Calculations on the band of the O-H stretch of hydrogen-bonded OH bonded to Si (one mode per cell) at the reacting site after the step O-HfI3* + NH3 → O-HfI2(NH2)* + HI (earlier: HfI4 binds at O-H and loses I as HI) on low-cristobalite SiO2(101) (single-silanol coverage: 4.9 nm⁻²) (computational cell 1.6 nm² in area) with rev-vdW-DF2 (remark: such values missed their lab check in r2SCAN+rVV10; the product may have lower forms) yield a harmonic wavenumber of 2987 cm-1.

Calculations on the Be–vacancy complex (Be_Ga–V_N) in wurtzite GaN (P6_3mc) (charge +2, Cs symmetry, local vibrational mode: the 5th highest of 5, in a phonon gap) with r²SCAN (remark: its lab check passed, but had no case like this) yield a harmonic wavenumber of 450 cm-1 and a harmonic wavenumber (¹⁵N in place of ¹⁴N at an N 1.71 Å from the defect's Be) of 444 cm-1.